NbRh (No. 123), (112) slab by DFT-r2SCAN => specific surface energy 2.49 J/m^2
Al2BeS4 (No. 121), (110) slab by DFT-r2SCAN => specific surface energy 0.65 J/m^2
Co5Fe3 (No. 65), (221) slab by DFT-r2SCAN => specific surface energy 2.55 J/m^2
Pd2SnTm (No. 225), (111) slab by r2SCAN+rVV10 => specific surface energy 1.60 J/m^2
Pt8Zr (No. 139), (110) slab by DFT-r2SCAN => specific surface energy 1.88 J/m^2
B2C6Ca (No. 191), (0001) slab by r2SCAN+rVV10 => specific surface energy 0.96 J/m^2
S2ScTl (No. 194), (0001) slab by DFT-r2SCAN (remark: may be polar) => specific surface energy 0.80 J/m^2
I6KLi2Y (No. 146), (10-17) slab by r2SCAN+rVV10 => specific surface energy 0.19 J/m^2
BaPt2As2 (P4/nmm), (102) surface by DFT-r2SCAN => specific surface energy 0.55 J/m^2
delta-AuSn (P63/mmc), (10-10) surface by DFT-r2SCAN => specific surface energy 0.63 J/m^2
GeN2Y3 (No. 194), (21-30) slab by r2SCAN+rVV10 => specific surface energy 1.52 J/m^2
Ga2Os (No. 70), (001) slab by DFT-r2SCAN => specific surface energy 1.97 J/m^2